Calculated properties

formula; symmetry; theory; computed bandgap energy [eV]
SnNbO4; Cm; r²SCAN+rVV10; 1.26
monoclinic Co3Se4; -; r²SCAN+rVV10; 0.00